Simulation summary

[ωB97M-V/SMD//B3LYP-D4 with no outer waters] aqueous conversion of [BiF3(H2O)2] (distorted square pyramidal, singlet) to [BiF3(H2O)] (seesaw, singlet), reaction balanced with liquid water (remark: not checked against measurements): change in standard Gibbs free energy at 25 °C = -1.8 kJ mol⁻¹
[r2SCAN+rVV10] isolated slab with 8 metal-atom layers built from bulk P42/nmc ZrO₂ in the (100) orientation, indexed with a = 3.6 Å, b = 3.6 Å, c = 5.2 Å, (1×2) surface cell, unpassivated (remark: not checked against measurements; it may have no barrier to the lower form; only metastable; the k-mesh can miss a band edge): ionisation energy on the higher-vacuum-level side = 6.17 eV, ionisation energy I measured to the lower of the slab's two vacuum levels = 5.76 eV, E_EA on the high-vacuum-level side of the film = 2.67 eV, electron affinity relative to the lower of the film's two vacuum levels = 2.25 eV, calculated bandgap energy (counting any surface states) = 3.5 eV
[HSE06] zinc-blende SiGe (F-43m), Fe on Si's site, an ordered alloy, net spin 5 μB at charge -1 and 4 μB at charge -2 (remark: such values missed their lab check): lattice relaxation energy in charge state -1, starting from the relaxed structure of charge state -2 = 0.04 eV, Huang–Rhys factor in charge state -1, starting from the geometry of charge state -2 = 1.5, ħΩ (charge -1, -1/-2 configuration coordinate) = 24 meV, lattice relaxation energy in charge state -2, starting from the relaxed structure of charge state -1 = 0.03 eV, Huang–Rhys factor in charge state -2, starting from the geometry of charge state -1 = 1.4, ħΩ (charge -2, -1/-2 configuration coordinate) = 24 meV
[r²SCAN] amorphous indium gallium zinc oxide with an atomic ratio of In:Ga:Zn = 1:4:1, In atom (neighbours O at 2.07, 2.08, 2.12, 2.20 and 2.31 Å; nearest metal Zn at 2.89 Å; 4.87 Å from the defect) at an O vacancy (charge +1; the missing O was bonded to 1 In and 2 Ga; nearest metals Ga at 1.7 Å, In at 2.2 Å, Ga at 2.7 Å, In at 3.4 Å and Ga at 3.4 Å) (remark: not checked against measurements; a learned potential made the glass; this method's Ga and In couplings were 30 to 70% too small in two measured radicals; the isotropic part lacks core polarization; this form is never the stable one in HSE06): isotropic hyperfine interaction with the indium-115 nucleus = 88.0 MHz, ¹¹⁵In HFCC (smallest-magnitude principal component) = 87.4 MHz, ¹¹⁵In hyperfine interaction along the principal axis of second-strongest coupling = 87.5 MHz, ¹¹⁵In A-tensor principal value (largest by absolute value) = 89.1 MHz
[ωB97M-V/SMD//B3LYP-D4] the aqueous reaction HCl + Si(OH)(OSiH3)3 → H2O + SiCl(OSiH3)3, undissociated molecules at 1 mol/L in pure water, no explicit solvent (remark: checked against only a few measurements): reaction free energy at 25 °C = 9.4 kJ mol⁻¹, ΔE_rxn (electronic) = -0.1 kJ mol⁻¹
[scalar-relativistic PBE0] an isolated pair of neutral N and Fe atoms, lowest electronic state found, relative to the separate atoms (remark: not checked against measurements): interaction energy at a separation of 0.4 Å = 746.2 eV, interaction energy at a separation of 0.45 Å = 537.5 eV, interaction energy at a separation of 0.5 Å = 385.5 eV, interaction energy at a separation of 0.6 Å = 195.0 eV, interaction energy at a separation of 0.7 Å = 100.6 eV, interaction energy at a separation of 0.8 Å = 53.17 eV
[B2GP-PLYP-D3(BJ)//ωB97X-D3(BJ)] GaI₂⁻ + H dissociation channel of electron attachment to an isolated GaHI₂ molecule (remark: not checked against measurements): thermochemical threshold at 0 K = -0.14 eV
[r2SCAN-D4//ωB97X-D3(BJ)] gas-phase oxidative addition (OA) step [Ir(acac)(CO)₂] + SiH₄ → [IrH(SiH₃)(acac)(CO)₂], acac: acetylacetonate (remark: the same calculation in ωB97M-V missed its lab check on transition metals' reaction enthalpies): enthalpy change of the reaction at 298 K = -29.3 kJ mol⁻¹
[rev-vdW-DF2] NH₂ on clean Ni(111), molecular adsorption, coverage 1.20 nm⁻²: shortest N-Ni bond length between adsorbate and surface = 1.92 Å
[DD-PBE0 on HSE06 geometries] alpha-quartz silicon(IV) oxide, Zn incorporated on the Si sublattice (Zn_Si), charge -1, spin 1/2, about C2 symmetry, nucleus: Si with 4 O at 1.60 to 1.61 Å, 4.1 Å from the atom with the most spin, mean of 2 alike (remark: the isotropic part lacks core polarization): ²⁹Si isotropic hyperfine coupling constant = -0.53 MHz, A_dip(²⁹Si) (A∥ = A_iso + 2A_dip) = -0.22 MHz
[ωB97M-V//ωB97X-D3(BJ)] gaseous AsClBr2, name: dibromochloroarsine: As 4p character of the excess-electron orbital in the relaxed anion = 69 %, Br 4p character of the excess-electron orbital in the relaxed anion = 21 %, Cl 3p character of the excess-electron orbital in the relaxed anion = 9 %, r.m.s. radius of the attached electron's orbital in the geometry-optimised anion = 2.0 Å
[r2SCAN-D4//rev-vdW-DF2] solid Hf(C14H18Si2)(NEt2)2 (C14H18Si2 has SMILES C[Si]1(C)c2ccc[c-]2[Si](C)(C)c2ccc[c-]21), molecular crystal, space group P21/c, Z = 4 in the primitive cell, hypothetical structure based on the Zr analogue (remark: the same calculation in rev-vdW-DF2 missed its lab check on differences between like compounds): electronic energy change on sublimation (no vibrational terms) = 125.0 kJ mol⁻¹, ΔH_sub(298 K) estimated as ΔE_static − 2RT = 120.1 kJ mol⁻¹, D4 dispersion correction to the static sublimation energy = 92.0 kJ mol⁻¹
[PBE0-D3(BJ)/SMD//B3LYP-D4 with no outer waters] aqueous conversion of [TiOCl2(H2O)3] (distorted octahedral, singlet) to [TiCl2(OH)2(H2O)2] (octahedral, singlet), reaction balanced with liquid water (remark: not checked against measurements; a structure keeps a stray imaginary mode): change in standard Gibbs free energy at 25 °C = -6.7 kJ mol⁻¹
[PBE0-D3(BJ)//ωB97X-D3(BJ)] gas-phase negative ion formation via e⁻ + RhO₃ → RhO₂ + O⁻ (remark: not checked against measurements; the double hybrid and the other functionals disagree): thermochemical threshold at 0 K = 1.74 eV
[transition-state theory on HSE06-D3(BJ)//r2SCAN+rVV10 (no better than guessing on published processes)] natively oxidized Cu (modeled by Cu₂O(100), 5.6 μ-OH/nm²) vs amorphous SiO₂ (4.1 OH/nm²), initial uptake of (2,4-dimethylpentadienyl)(ethylcyclopentadienyl)ruthenium with no inhibitor, precursor pressure at the surface 10 Pa (remark: r2SCAN+rVV10 missed its lab check on sticking probabilities; first steps on ideal surfaces, not a film's selectivity; one patch of a glass that a learned potential made; the limits are for a further step that takes 1 s or no time; the slab has a lower form; this approach missed its lab check on selectivity; uptake on SiO2 is rough; uptake on oxidised Cu may be too low): lower end of the estimated range of log10 of the oxidised Cu versus SiO₂ uptake-rate ratio at 150 °C = -8.7, upper limit of log10 of the uptake rate on oxidized Cu over that on SiO₂ at 150 °C = 8.0
[CCSD(T)//PBE0-D3(BJ)] gas-phase reaction GaH2(NCO) → GaH2 + NCO (remark: not checked against measurements): bond dissociation enthalpy, ΔH_298 = 447.6 kJ mol⁻¹
[PBEsol ΔSCF on r2SCAN geometries] zircon (ZrSiO₄), missing Zr atom (v_Zr), charge -4, atom: Si with 4 O at 1.58 to 1.66 Å, 3.0 Å from the defect (remark: such values missed their lab check; the frozen core may make Si's shifts 10 to 20% too large): Si 2p core-level shift (CLS) referenced to the ideal bulk crystal = -1.45 eV
[ωB97X-D3(BJ)] the transition state of the gas-phase ligand exchange Cu(dmap)2 + Si2H6 → CuH(dmap) + CH3N(CH3)CH2CH(CH3)OSiH2SiH3, doublet path; dmap: 1-dimethylamino-2-propoxide: breaking copper–oxygen bond distance = 1.99 Å, bond order (Mayer) of the Cu–O bond undergoing cleavage = 0.72, breaking silicon–hydrogen bond distance = 1.62 Å, bond order (Mayer) of the Si–H bond undergoing cleavage = 0.63, forming Cu–H bond length = 1.83 Å, Cu–H Mayer bond order (forming bond) = 0.32
[CCSD(T)//PBE0-D3(BJ)] gas-phase reaction SnCl3(OiPr) → SnCl3(OH) + propene (remark: not checked against measurements): ΔH‡_298K for a single step = 233.1 kJ mol⁻¹
[HISS] Si_3≡C• defect near the interface of SiO₂ on the polar faces of 4H-SiC, 0.8 Å into the 4H-SiC from interface 2, the C face, (000-1), of 4H-SiC against SiO2, total charge 0, reaction: C• + H2 → C-H + H (remark: one path at one site in one model; the same calculation in HSE06 missed its lab check): E_a,fwd = 0.73 eV, reverse barrier = 0.65 eV, energy of reaction (final minus initial state) = 0.08 eV
[scalar-relativistic CCSD(T)] isolated system of one neutral beryllium atom and one neutral aluminum atom, spin-polarized (unrestricted), lowest state found (remark: unlike r2SCAN's): net number of unpaired spins at a separation of 1.8 Å = 1
[r²SCAN] polar Pca2₁ phase of HfO₂ with 6.25 cat.% Y and 6.25 cat.% Nb, biaxially strained (-2%) (001) film, one Hf₂₈Y₂Nb₂O₆₄ special quasi-random supercell, monodomain state, direction 1 the long axis and direction 3 the polar axis, with P measured from fluorite (remark: not checked against measurements): d33,f along the film normal = -1.55 pm/V
[ωB97X-D3(BJ)] gas-phase oxidative addition MoCp2 + SiH4 → MoH(SiH3)Cp2: r(Si···H) in the product (cleaved bond) = 2.35 Å, Si-H Mayer BO (cleaved bond, product) = 0.07, length of the new molybdenum–silicon bond in the reaction product = 2.49 Å, Mayer bond order of the new Mo-Si bond in the product = 0.89, length of the new molybdenum–hydrogen bond in the reaction product = 1.68 Å, Mayer bond order of the new Mo-H bond in the product = 0.76
[r2SCAN-D4//ωB97X-D3(BJ)] gas-phase dissociative electron attachment e⁻ + SiMe3(CH2Ph) → SiMe3 + CH2Ph⁻ (remark: not checked against measurements): thermochemical threshold at 0 K = 2.31 eV
[BEEF-vdW on rescaled rev-vdW-DF2 geometries] substitutional Ti (Si site, 4.2 Å deep) in Si-terminated RhSi(011) (MnP prototype), axis convention b < a < c (remark: the same calculation in rev-vdW-DF2 missed its lab check on pure metals): substitutional energy of Ti at the Si site (μ_Ti and μ_Si from the pure solids) = 1.08 eV
[ωB97M(2)//PBE0-D3(BJ)] gas-phase reaction Al(C2H5)2(acac) → AlH(C2H5)(acac) + C2H4, acac: acetylacetonate (remark: the same calculation in ωB97M-V missed its lab check on main-group barriers): activation enthalpy ΔH‡ at 298 K, one step = 229.2 kJ mol⁻¹
[harmonic transition-state theory on RPBE//rev-vdW-DF2] decomposition of surface-bound Ta(CH₂)(CH₃) to surface-bound Ta(CH₃) and CH₂ on aluminum-terminated Al₃Ta(110) (remark: the saddle has no imaginary mode on a rigid slab): base-10 logarithm of the forward reaction rate constant in s⁻¹ at 200 °C = 3.3, base-10 logarithm of the forward reaction rate constant in s⁻¹ at 300 °C = 5.0, base-10 logarithm of the forward reaction rate constant in s⁻¹ at 400 °C = 6.2, log10 k_b (s⁻¹ per site, unit coverages) at 300 °C = 11.3
[optB86b-vdW] parallel bilayer of CdI2-type ZnCl2 on H-MoTe2 sliding from AbA BcA to AbA CaB stacking, stacking notation starts at the bottom, capitals mark anions, common in-plane lattice imposed on the layers (remark: not checked against measurements; sensitive to the choice of valence shells): interlayer binding energy (in AbA BcA stacking) = 19.18 meV/Å², sliding barrier (out of AbA BcA stacking) = 15.86 meV per unit cell, sliding barrier per area (out of AbA BcA stacking) = 1.473 meV/Å², E_barrier for sliding from AbA CaB = 5.48 meV per unit cell, peak interlayer shear stress (out of AbA BcA stacking) = 314 MPa
[HSE06 on r2SCAN geometries] amorphous indium gallium zinc oxide with an atomic ratio of In:Ga:Zn = 2:1:1, O atom (bonded to 4 In at 2.11 to 2.28 Å), melt-quench model no. 4, without defects (remark: such values missed their lab check; a learned potential made the glass; the sign means little, as η is near 1): C_Q(¹⁷O) = 2.70 MHz
[LAK + defect scattering theory] cobalt disilicide (Fm3̄m), Sn incorporated on the Co sublattice (Sn_Co) (remark: not checked against measurements): dilute-limit defect resistivity per at.% = 5.22 μΩ cm per at.%
[HSE06 on r2SCAN+rVV10 geometries] cerium-doped HfO₂ in the polar Pca2_1 phase, Ce on 6.25% of cation sites, (001)-oriented film at +3% biaxial strain, single Hf₃₀Ce₂O₆₄ special quasirandom structure (remark: not checked against measurements): calculated bandgap energy (counting any defect levels) = 3.8 eV
[harmonic transition-state theory on rev-vdW-DF2] the reaction SiICH3* → CH3* + SiI* on Si-terminated NbSi2(10-12) (remark: this method missed its lab check on barriers; a pose with a barely broken bond is lower; the surface itself rearranges): log10 k_b (s⁻¹ per site, unit coverages) at 300 °C = -1.2